Computed values

At the vdW-DF2 level, RuO4 [C2/c] shows a volume of 16.2 Å³ per atom.
According to PBEsol, In2GeS [Fdd2, No. 43] has a volume of 27.4 Å³ per atom.
At the MACE-MPA-0 (machine-learned potential) level, PtCuGaIn [F-43m] shows a volume of 16.3 Å³ per atom.
According to r2SCAN, Ru4CoNi3 [Imm2, No. 44] has a volume of 12.2 Å³ per atom.
According to PET-OMat-S (machine-learned potential), Co3CuMg2 [P3m1, No. 156] (at a pressure of 4.5 GPa) has a volume of 12.8 Å³ per atom.
At the PBEsol level, Ca2MoO5 [I4mm, No. 107] shows a volume of 17.5 Å³ per atom.
At the vdW-DF3-opt2 level, Sc4Sb3Se [Cmmm] shows a volume of 23.7 Å³ per atom.
At the HSE06 level, Ni5Al6 [Immm] shows a volume of 12.5 Å³ per atom.